Relaxed structures from a DFT study of an ordered alloy with B on 1 of 2 Al sites in AlN (P63mc); wurtzite structure, neutral AlBN2 cell of symmetry Cm, B fills whole (0001) planes, in shear on (10-10) along [-12-10]

They can include metastable forms, forms that only their symmetry keeps from distorting, and reference structures, such as a clean host or a free molecule. Many lattices were held, and may come from another functional.

The crystal with its guest (AlBN2), relaxed in r2SCAN with the lattice free:
{"group": "P3m1", "cell": {"a": 2.858, "c": 4.646}, "sites": [["Al", "1a", 0, 0, 0.4952], ["B", "1c", "2/3", "1/3", 0.0162], ["N", "1a", 0, 0, 0.9003], ["N", "1c", "2/3", "1/3", 0.3423]]}

The crystal with its guest (1 Al, 1 B and 2 N atoms), relaxed in r2SCAN with its shear strain held at 1.4% and its other strains free:
4
Lattice="-1.3952 -0.0008 2.4753 2.8597 0 0 -0.0187 4.6453 0" pbc="T T T"
B 1.43 0.075 0.824
N 1.441 1.59 0.825
Al 0.012 2.3 1.65
N 0.013 4.182 1.651

The crystal with its guest (1 Al, 1 B and 2 N atoms), relaxed in r2SCAN with its shear strain held at 3.5% and its other strains free:
4
Lattice="-1.3492 -0.0079 2.471 2.8717 0 0 -0.0528 4.6436 0" pbc="T T T"
B 1.43 0.075 0.811
N 1.462 1.587 0.825
Al 0.028 2.293 1.647
N 0.033 4.174 1.659

The crystal with its guest (1 Al, 1 B and 2 N atoms), relaxed in r2SCAN with its shear strain held at 2.45% and its other strains free:
4
Lattice="-1.3712 -0.0031 2.4739 2.8637 0 0 -0.0345 4.6447 0" pbc="T T T"
B 1.43 0.075 0.82
N 1.451 1.589 0.825
Al 0.021 2.297 1.649
N 0.022 4.179 1.654

The crystal with its guest (1 Al, 1 B and 2 N atoms), relaxed in r2SCAN with its shear strain held at 2.98% and its other strains free:
4
Lattice="-1.3599 -0.0052 2.4726 2.8673 0 0 -0.0436 4.6441 0" pbc="T T T"
B 1.43 0.075 0.816
N 1.456 1.588 0.825
Al 0.025 2.295 1.649
N 0.027 4.177 1.656

The crystal with its guest (1 Al, 1 B and 2 N atoms), relaxed in r2SCAN with its shear strain held at 4.37% and its other strains free:
4
Lattice="-1.3355 -0.0164 2.4662 2.8873 0 0 -0.0767 4.6419 0" pbc="T T T"
B 1.426 0.074 0.797
N 1.471 1.585 0.825
Al 0.031 2.286 1.644
N 0.041 4.165 1.666

The crystal with its guest (1 Al, 1 B and 2 N atoms), relaxed in r2SCAN with its shear strain held at 3.94% and its other strains free:
4
Lattice="-1.3412 -0.0111 2.4692 2.8774 0 0 -0.0631 4.6428 0" pbc="T T T"
B 1.429 0.074 0.806
N 1.466 1.586 0.825
Al 0.03 2.29 1.646
N 0.037 4.17 1.661

The crystal with its guest (AlBN2), relaxed in r2SCAN with the lattice free:
{"group": "Cm", "cell": {"a": 5.654, "b": 2.709, "c": 4.813, "beta": 103.57}, "sites": [["Al", "2a", 0.1706, 0.5, 0.4918], ["B", "2a", 0.2647, 0, 0.0282], ["N", "2a", 0.2382, 0.5, 0.8863], ["N", "2a", 0.3265, 0, 0.3477]]}

The crystal with its guest (1 Al, 1 B and 2 N atoms), relaxed in r2SCAN with its shear strain held at 1.4% and its other strains free:
4
Lattice="-1.1327 -0.2417 2.4437 3.1249 0 0 -1.0236 4.7006 0" pbc="T T T"
B 1.326 0.069 0.647
N 1.32 1.557 0.792
Al -0.199 2.148 1.641
N -0.258 3.987 1.807

The crystal with its guest (1 Al, 1 B and 2 N atoms), relaxed in r2SCAN with its shear strain held at 3.5% and its other strains free:
4
Lattice="-1.0746 -0.2248 2.4632 3.1092 0 0 -1.0397 4.6951 0" pbc="T T T"
B 1.334 0.074 0.653
N 1.332 1.563 0.789
Al -0.177 2.155 1.658
N -0.243 3.993 1.826

The crystal with its guest (1 Al, 1 B and 2 N atoms), relaxed in r2SCAN with its shear strain held at 7% and its other strains free:
4
Lattice="-0.976 -0.1987 2.4944 3.0817 0 0 -1.0914 4.6848 0" pbc="T T T"
B 1.343 0.082 0.662
N 1.34 1.573 0.782
Al -0.15 2.164 1.686
N -0.236 4.001 1.859

The crystal with its guest (1 Al, 1 B and 2 N atoms), relaxed in r2SCAN with its shear strain held at 10.5% and its other strains free:
4
Lattice="-0.8754 -0.1742 2.5229 3.0532 0 0 -1.1742 4.6718 0" pbc="T T T"
B 1.35 0.089 0.669
N 1.335 1.582 0.773
Al -0.136 2.17 1.713
N -0.253 4.005 1.891

The crystal with its guest (1 Al, 1 B and 2 N atoms), relaxed in r2SCAN with its shear strain held at 17.5% and its other strains free:
4
Lattice="-0.6693 -0.1257 2.5694 2.9908 0 0 -1.388 4.6363 0" pbc="T T T"
B 1.362 0.103 0.679
N 1.302 1.599 0.747
Al -0.14 2.174 1.767
N -0.316 4.005 1.946

The crystal with its guest (1 Al, 1 B and 2 N atoms), relaxed in r2SCAN with its shear strain held at 12.25% and its other strains free:
4
Lattice="-0.8243 -0.1618 2.5361 3.0379 0 0 -1.2222 4.6641 0" pbc="T T T"
B 1.353 0.093 0.673
N 1.33 1.587 0.767
Al -0.133 2.172 1.726
N -0.266 4.006 1.906

The crystal with its guest (1 Al, 1 B and 2 N atoms), relaxed in r2SCAN with its shear strain held at 15.75% and its other strains free:
4
Lattice="-0.721 -0.1377 2.5595 3.0068 0 0 -1.3337 4.6463 0" pbc="T T T"
B 1.359 0.099 0.678
N 1.311 1.595 0.754
Al -0.136 2.175 1.753
N -0.301 4.006 1.935

The crystal with its guest (1 Al, 1 B and 2 N atoms), relaxed in r2SCAN with its shear strain held at 14% and its other strains free:
4
Lattice="-0.7728 -0.1496 2.5483 3.0228 0 0 -1.2775 4.6555 0" pbc="T T T"
B 1.356 0.096 0.676
N 1.321 1.591 0.76
Al -0.134 2.174 1.739
N -0.283 4.006 1.921

The crystal with its guest (1 Al, 1 B and 2 N atoms), relaxed in r2SCAN with its shear strain held at 21% and its other strains free:
4
Lattice="-0.5658 -0.101 2.5862 2.9568 0 0 -1.4852 4.6157 0" pbc="T T T"
B 1.372 0.11 0.68
N 1.287 1.607 0.732
Al -0.147 2.172 1.798
N -0.335 4.004 1.963

The crystal with its guest (1 Al, 1 B and 2 N atoms), relaxed in r2SCAN with its shear strain held at 24.5% and its other strains free:
4
Lattice="-0.461 -0.0766 2.5976 2.9195 0 0 -1.5809 4.5933 0" pbc="T T T"
B 1.384 0.117 0.676
N 1.272 1.616 0.713
Al -0.166 2.166 1.834
N -0.346 4.004 1.972

The crystal with its guest (AlBN2), relaxed in PBEsol with the lattice free:
{"group": "Cm", "cell": {"a": 5.651, "b": 2.713, "c": 4.829, "beta": 103.65}, "sites": [["Al", "2a", 0.1705, 0.5, 0.4921], ["B", "2a", 0.2646, 0, 0.028], ["N", "2a", 0.2385, 0.5, 0.8872], ["N", "2a", 0.3264, 0, 0.3467]]}

The crystal with its guest (1 Al, 1 B and 2 N atoms), relaxed in PBEsol with its shear strain held at 1.4% and its other strains free:
4
Lattice="-1.1354 -0.2434 2.4463 3.1232 0 0 -1.0337 4.7148 0" pbc="T T T"
B 1.324 0.068 0.648
N 1.316 1.557 0.793
Al -0.208 2.156 1.643
N -0.27 4.002 1.809

The crystal with its guest (1 Al, 1 B and 2 N atoms), relaxed in PBEsol with its shear strain held at 3.5% and its other strains free:
4
Lattice="-1.0773 -0.2244 2.4666 3.1069 0 0 -1.0468 4.7089 0" pbc="T T T"
B 1.332 0.073 0.654
N 1.329 1.564 0.79
Al -0.184 2.163 1.66
N -0.252 4.01 1.829

The crystal with its guest (1 Al, 1 B and 2 N atoms), relaxed in PBEsol with its shear strain held at 7% and its other strains free:
4
Lattice="-0.9773 -0.1981 2.4988 3.0779 0 0 -1.1101 4.6979 0" pbc="T T T"
B 1.339 0.081 0.663
N 1.332 1.574 0.782
Al -0.163 2.172 1.688
N -0.255 4.017 1.864

The crystal with its guest (1 Al, 1 B and 2 N atoms), relaxed in PBEsol with its shear strain held at 10.5% and its other strains free:
4
Lattice="-0.8754 -0.172 2.5281 3.048 0 0 -1.2026 4.6835 0" pbc="T T T"
B 1.345 0.089 0.671
N 1.324 1.583 0.771
Al -0.153 2.178 1.716
N -0.28 4.02 1.898

The crystal with its guest (1 Al, 1 B and 2 N atoms), relaxed in PBEsol with its shear strain held at 12.25% and its other strains free:
4
Lattice="-0.8235 -0.1597 2.5414 3.0321 0 0 -1.2599 4.6747 0" pbc="T T T"
B 1.347 0.092 0.675
N 1.315 1.588 0.764
Al -0.155 2.18 1.73
N -0.3 4.02 1.914

The crystal with its guest (1 Al, 1 B and 2 N atoms), relaxed in PBEsol with its shear strain held at 17.5% and its other strains free:
4
Lattice="-0.6663 -0.1229 2.5753 2.9835 0 0 -1.4529 4.6424 0" pbc="T T T"
B 1.355 0.103 0.681
N 1.275 1.599 0.743
Al -0.174 2.179 1.772
N -0.371 4.016 1.955

The crystal with its guest (1 Al, 1 B and 2 N atoms), relaxed in PBEsol with its shear strain held at 15.75% and its other strains free:
4
Lattice="-0.7189 -0.1343 2.5654 2.9998 0 0 -1.3865 4.6541 0" pbc="T T T"
B 1.352 0.1 0.68
N 1.29 1.596 0.75
Al -0.165 2.181 1.758
N -0.347 4.018 1.943

The crystal with its guest (1 Al, 1 B and 2 N atoms), relaxed in PBEsol with its shear strain held at 14% and its other strains free:
4
Lattice="-0.7714 -0.1469 2.5539 3.0162 0 0 -1.3221 4.665 0" pbc="T T T"
B 1.349 0.096 0.677
N 1.303 1.592 0.757
Al -0.158 2.181 1.743
N -0.323 4.02 1.929

The crystal with its guest (AlBN2), relaxed in RPBE with the lattice free:
{"group": "Cm", "cell": {"a": 5.756, "b": 2.735, "c": 4.87, "beta": 103.72}, "sites": [["Al", "2a", 0.1709, 0.5, 0.4916], ["B", "2a", 0.2645, 0, 0.0284], ["N", "2a", 0.238, 0.5, 0.8868], ["N", "2a", 0.3266, 0, 0.3472]]}

The crystal with its guest (1 Al, 1 B and 2 N atoms), relaxed in RPBE with its shear strain held at 1.4% and its other strains free:
4
Lattice="-1.1347 -0.2462 2.4703 3.1759 0 0 -1.0514 4.7542 0" pbc="T T T"
B 1.35 0.07 0.654
N 1.344 1.572 0.801
Al -0.195 2.171 1.66
N -0.262 4.033 1.826

The crystal with its guest (1 Al, 1 B and 2 N atoms), relaxed in RPBE with its shear strain held at 3.5% and its other strains free:
4
Lattice="-1.0761 -0.2291 2.4903 3.16 0 0 -1.0672 4.7489 0" pbc="T T T"
B 1.358 0.075 0.66
N 1.356 1.578 0.798
Al -0.172 2.178 1.677
N -0.245 4.04 1.845

The crystal with its guest (1 Al, 1 B and 2 N atoms), relaxed in RPBE with its shear strain held at 7% and its other strains free:
4
Lattice="-0.9768 -0.203 2.5219 3.1323 0 0 -1.1165 4.7388 0" pbc="T T T"
B 1.367 0.083 0.669
N 1.365 1.588 0.791
Al -0.143 2.187 1.706
N -0.236 4.048 1.878

The crystal with its guest (1 Al, 1 B and 2 N atoms), relaxed in RPBE with its shear strain held at 10.5% and its other strains free:
4
Lattice="-0.8754 -0.1778 2.5507 3.1031 0 0 -1.1916 4.7261 0" pbc="T T T"
B 1.375 0.09 0.676
N 1.363 1.597 0.781
Al -0.126 2.194 1.733
N -0.246 4.053 1.91

The crystal with its guest (1 Al, 1 B and 2 N atoms), relaxed in RPBE with its shear strain held at 14% and its other strains free:
4
Lattice="-0.7726 -0.1525 2.5763 3.0721 0 0 -1.2826 4.7107 0" pbc="T T T"
B 1.381 0.097 0.683
N 1.353 1.606 0.77
Al -0.119 2.199 1.761
N -0.266 4.056 1.94

The crystal with its guest (1 Al, 1 B and 2 N atoms), relaxed in RPBE with its shear strain held at 17.5% and its other strains free:
4
Lattice="-0.6689 -0.1282 2.5976 3.0402 0 0 -1.3828 4.6929 0" pbc="T T T"
B 1.389 0.104 0.686
N 1.338 1.614 0.756
Al -0.119 2.201 1.788
N -0.291 4.056 1.964

The crystal with its guest (1 Al, 1 B and 2 N atoms), relaxed in RPBE with its shear strain held at 12.25% and its other strains free:
4
Lattice="-0.8241 -0.1651 2.564 3.0875 0 0 -1.2347 4.7188 0" pbc="T T T"
B 1.378 0.094 0.68
N 1.359 1.602 0.776
Al -0.121 2.197 1.747
N -0.255 4.055 1.926

The crystal with its guest (1 Al, 1 B and 2 N atoms), relaxed in RPBE with its shear strain held at 14.98% and its other strains free:
4
Lattice="-0.7437 -0.1456 2.5826 3.0633 0 0 -1.3079 4.706 0" pbc="T T T"
B 1.384 0.099 0.684
N 1.35 1.608 0.766
Al -0.117 2.2 1.768
N -0.272 4.056 1.947

The crystal with its guest (1 Al, 1 B and 2 N atoms), relaxed in RPBE with its shear strain held at 21% and its other strains free:
4
Lattice="-0.5647 -0.1025 2.6147 3.0052 0 0 -1.469 4.6735 0" pbc="T T T"
B 1.399 0.112 0.687
N 1.328 1.623 0.742
Al -0.12 2.2 1.818
N -0.302 4.057 1.982

The crystal with its guest (1 Al, 1 B and 2 N atoms), relaxed in RPBE with its shear strain held at 24.5% and its other strains free:
4
Lattice="-0.4599 -0.078 2.6258 2.9682 0 0 -1.5543 4.6532 0" pbc="T T T"
B 1.411 0.119 0.684
N 1.319 1.633 0.724
Al -0.133 2.196 1.853
N -0.307 4.058 1.991
